formula & symmetry & functional & remark & polycrystalline shear wave velocity [km/s] & θ$_{D}$ from elastic constants [K] \\
\hline
SrAs2Se3S & P1 & DFT-PBEsol & - & 1.274 & 141.8 \\
TiVNi$_{2}$Si$_{2}$Ge$_{2}$ & No. 69 & MACE-MPA-0 (machine-learned potential) & doubtful: it relaxed to a cell whose proportions differ from the given one's by over 8% & 2.673 & 381.1 \\
Mn$_{4}$AuC$_{2}$As & No. 187 & DFT-PBEsol & - & 3.043 & 453.1 \\
SrSnS2 & P21/m & DFT-PBEsol & - & 2.357 & 265.1 \\
Cr$_{3}$FeCo$_{8}$ & No. 8 & MACE-MPA-0 (machine-learned potential) & - & 3.493 & 525.4 \\
Sc8BiSb3S4 & Fmm2 & PET-OMAD-S (machine-learned potential) & - & 2.938 & 350.6 \\
Hf$_{5}$ZrC$_{3}$O$_{2}$ & No. 1 & MACE-MPA-0 (machine-learned potential) & - & 2.974 & 416.1 \\
PtPd$_{4}$Ag$_{2}$Au$_{2}$ & No. 71 & PET-OMAD-S (machine-learned potential) & - & 1.833 & 246.9 \\
La$_{5}$YNi$_{4}$Au$_{4}$ & No. 2 & MACE-MPA-0 (machine-learned potential) & - & 1.456 & 169.5 \\
Al6GaInRh8 & I4/mmm & PET-MAD-S 1.6 (machine-learned potential) & - & 3.241 & 449.1 \\
Hf$_{2}$ZrNi$_{4}$Ge$_{2}$Si$_{2}$ & No. 44 & PET-OMat-S (machine-learned potential) & - & 3.107 & 421.2 \\
SrCa$_{3}$Cu$_{2}$Sb$_{2}$ & No. 115 & SevenNet-l3i5+D3(BJ) (machine-learned potential) & - & 1.717 & 195.5 \\
Cu2SnTeS2 & Cc & SevenNet-0 (machine-learned potential) & - & 1.564 & 184.4 \\
Cu$_{3}$AgZn$_{2}$Sn$_{2}$S$_{8}$ & No. 1 & DFT-PBEsol & - & 2.293 & 281.9 \\
Ca10N4SeS3 & P1 & DFT-PBEsol & - & 3.392 & 411.8 \\
CsRbLi$_{2}$Mo$_{2}$O$_{8}$ & No. 143 & MACE-MPA-0 (machine-learned potential) & - & 2.071 & 253.8 \\